Simulation summary

ωB97M-V/SMD//B3LYP-D4 with no outer waters predicts that [Ag(SO4)2]³⁻(aq) (linear, singlet, ligand bound by 2 sulfuryl O; ligand, in any protonation state: sulfate) has a Wiberg bond order between Ag and the ligand's sulfuryl O of 0.23.